DD-RSH-CAM run on ordered Ga0.25Al0.75P (space group P-43m, cubic), Cr(i), alloy with ordered site occupancies (remark: this charge state isn't settled) finished: closest chromium–phosphorus distance, charge state +2 = 2.40 Å, closest chromium–phosphorus distance, charge state +1 = 2.45 Å, closest chromium–phosphorus distance, charge state 0 = 2.44 Å
a mean-field microkinetic model on r2SCAN+rVV10//rev-vdW-DF2 (worse than guessing on published processes) run on Ru(dmpd)2/purge/N2H4/purge cycle for thermal ALD of Ru on Ru(10-11), doses: 10 Pa for 2 s then 100 Pa for 10 s, with 5 s purges, dmpd: 2,4-dimethylpentadienyl (remark: this model missed its lab check; the model has no sink for the precursor's carbon, so any that stays limits growth) finished: lowest deposition temperature within the ALD window, scanned from 50 to 400 °C = 325 °C
RPBE+D4 run on Co at the coincidence interface of Ir(111) with two sheets of graphene, one solute atom per 0.83 nm², matched at 13:16 surface cells, rotated by 13.9°, graphene strained by -0.5% and -0.5% (remark: not checked against measurements; an idealized interface, with no sites tried inside the graphene) finished: E_seg,min (from a bulk Ir substitutional site, negative if bound) = -0.23 eV
r2SCAN+rVV10 run on adsorbed OH on clean GaP(110), intact molecule, surface coverage 0.80 nm^-2 (remark: this method missed its lab check) finished: energy of adsorption, negative when adsorption is favorable = -2.54 eV
rev-vdW-DF2 run on Zr in place of one Mo atom 2.3 Å below the Mo/Si-terminated tetragonal MoSi2(110) surface finished: Zr height above the topmost atoms of the clean surface = -2.16 Å, Zr displacement from the ideal lattice site = 0.15 Å, Zr–Si NN distance = 2.67 Å, Zr–Mo NN distance = 3.08 Å, q_Bader(Zr) = 1.16 e, maximum relaxation distance of any host atom = 0.26 Å
harmonic transition-state theory on optB88-vdW//rev-vdW-DF2 run on reaction Ir(hfac)(CO)2* → Ir(CO)2* + hfac* on Ir(111) precovered with 5.6 NH per nm², 1.61 nm² cell, hfac: hexafluoroacetylacetonate (remark: the same calculation in rev-vdW-DF2 missed its lab check on clean surfaces' barriers; the layer rearranges into a lower form than its reference; the layer has a lower arrangement that the search missed; the barrier may be too high, as the path starts above the reactants' lowest state; counts from the reactant's rearranged layer; the top may be too high, as its layer is in a higher form than the reactant's; the search may have missed a lower arrangement of the layer; may be too fast, as any rise to the separated fragments isn't counted) finished: log10 kf(200 °C) in s⁻¹ = -5.6, log10 kf(300 °C) in s⁻¹ = -2.5, log10 kf(400 °C) in s⁻¹ = -0.3
ωB97M-V//r2SCAN+rVV10 run on solid GaF3 (space group R-3c), etch reaction GaF3(s) + pyridine(g) → GaF3(py)(g) (py = pyridine) (remark: only r2SCAN+rVV10 has a lab check's verdict) finished: overall reaction energy per removed atom = 0.96 eV
binary-encounter-Bethe (BEB) theory on G0W0 levels//ωB97X-D3(BJ) run on gaseous c-C4F7, name: heptafluorocyclobutyl radical (remark: this method missed its lab check) finished: peak total electron-impact ionisation cross-section = 13.9 Å²
rev-vdW-DF2 run on α-cristobalite SiO2(101) with 4.9 single silanols per nm², band of the scissor of CH2 bonded to two C (one mode per cell) at the reacting site before the step O-Ru(EtCp)* + N2H4 → O-Ru(NHNH2)* + EtCpH (earlier: Ru(EtCp)(dmpd) binds at O-H and loses dmpd as Hdmpd; dmpd = 2,4-dimethylpentadienyl), 1.6 nm² cell (remark: such values missed their lab check in r2SCAN+rVV10) finished: harmonic normal-mode frequency = 1420 1/cm
r2SCAN on r2SCAN+rVV10 geometries run on pristine Pt(111), N atom (in C5H16NSi2; bonded to H and 2 Si, and to Pt of the surface) of reacted SiMe3(NHSiMe3) (split into C5H16NSi2 (on Pt) and CH3 (on Pt)), adsorbate coverage of 0.94 per nm² (remark: other products may be lower) finished: ground-state partial charge on N from Bader analysis = -1.74 e, Bader charge of N with the core hole (hole charge included) = -1.52 e, core-hole-induced increase in the adsorbate's Bader electron count (overestimates CT) = 0.64
LC-ωPBE-D3(BJ)/SMD//B3LYP-D4 run on aqueous SiF3-N(CH3)SiH3 + F⁻ reaction (Si–N cleavage, SiCN cluster model), associative pathway, 3 additional explicit waters, etchant concentration 1 mol/L (remark: this method missed its lab check) finished: Gibbs free energy of the fourth transition state (Si-N bond cleavage) relative to the separated reactants at 25 °C = -27.1 kJ/mol, product-complex free energy at 25 °C, referenced to the free reactants = -47.7 kJ/mol
ωB97M-V//ωB97X-D3(BJ) run on gas-phase ion-pair formation e⁻ + V(NtBu)F3 → VF3⁻ + NtBu⁺ (rearranged) + e⁻ (remark: not checked against measurements) finished: thermochemical onset at 0 K = 7.56 eV